Computed values

Formula; Symmetry; Case; Functional; Result
NbW; Amm2; -; PBEsol; bulk resistivity at room temperature 5.1 μΩ·cm
InNi2PdSb; P3m1; at 2.5 GPa; MACE-MPA-0 (machine-learned potential); V/N 16.5 Å³ per atom